Computed values

r²SCAN run on Li2NbO2F [P63/mmc] finished: rise of pressure for each kelvin at fixed volume and 300 K by r2SCAN = 5.93 MPa/K